DFT results

Compound  System  Theory  Remark  Result
amorphous multicomponent oxide with In, Ga and Zn cations in a mole ratio of 1:2:1  99 O atoms, pristine structure from quench run 8  LAK on r2SCAN geometries  such values missed their lab check; a learned potential made the glass  avg. ¹⁷O QCC magnitude (C_Q, all sites) 3.69 MHz; average absolute nuclear quadrupole coupling constant (C_Q) of ¹⁷O for the 55 sites with 3-fold metal coordination 4.72 MHz; average absolute nuclear quadrupole coupling constant (C_Q) of ¹⁷O for the 43 sites with 4-fold metal coordination 2.35 MHz
amorphous Ga-Zn oxide (Ga:Zn = 1:1)  90 O atoms, defect-free, quenched sample 8  LAK on r2SCAN geometries  such values missed their lab check; a learned potential made the glass  avg. ¹⁷O QCC magnitude (C_Q, all sites) 3.93 MHz; average absolute nuclear quadrupole coupling constant (C_Q) of ¹⁷O for the 53 sites with 3-fold metal coordination 4.64 MHz; average absolute nuclear quadrupole coupling constant (C_Q) of ¹⁷O for the 35 sites with 4-fold metal coordination 2.78 MHz